Task: estimate the DFT-r2SCAN result for Se-doped SiGe (F-43m, 3.7×10²⁰ cm⁻³, 1.56% of Si sites substituted) (ordered alloy, periodic array of neutral dopants, at the undoped r2SCAN lattice, a competing form, site symmetry 3m) (remark: not checked against measurements).
Answer: energy relative to the preferred configuration with -43m site symmetry 0.47 eV, average bond length around Se 2.655 angstrom, shortest bond length around Se 2.479 angstrom, longest bond distance from Se to its first coordination shell 3.181 angstrom and Se off-center displacement 1.00 angstrom